DFT results

Crystal & Space group & Case & Method & Remark & ¹⁷O NQCC [MHz] & net spin within the atom's Voronoi cell [electrons] \\
\hline
zircon-type HfSiO$_4$ & - & $\mathrm{F_{O}}$-$\mathrm{F_{O}}$ complex, charge +1, spin 1/2, about C2 symmetry, nucleus: O with 1 Si at 1.63 Å and 2 Hf at 2.13 to 2.24 Å, 3.41 Å from the atom with the most spin, mean of 2 alike & r²SCAN on HSE06 geometries & this charge is never the stable one & -2.38 & 0.032 \\
ordered Hf$_{0.5}$Zr$_{0.5}$O$_2$ & #7 & $\mathrm{Ag_{Hf}}$, polar orthorhombic phase, Hf and Zr in alternate (001) planes, charge +1, spin 1, about C1 symmetry, nucleus: O with 2 Zr at 2.10 to 2.11 Å, 1 O at 2.19 Å and 1 Hf at 2.67 Å, 4.67 Å from the atom with the most spin & r²SCAN on HSE06 geometries & a lower, rearranged state exists & -8.98 & 0.534 \\
monoclinic HfO$_2$ & - & $\mathrm{Nb_{Hf}}$-$\mathrm{Sn_{Hf}}$ complex, charge 0, spin 1/2, about C1 symmetry, nucleus: O with 3 Hf at 2.14 to 2.25 Å and 1 Sn at 2.21 Å, 4.0 Å from the atom with the most spin & r²SCAN on HSE06 geometries & - & -2.00 & 0.007 \\
anatase TiO$_2$ & - & $\mathrm{N_{O}}$-$\mathrm{Y_{Ti}}$ complex, charge -1, spin 1/2, about C2v symmetry, nucleus: O with 3 Ti at 1.92 to 1.98 Å, 2.93 Å from the atom with the most spin, mean of 2 alike & r²SCAN on HSE06 geometries & this charge is never the stable one & -1.51 & -0.002 \\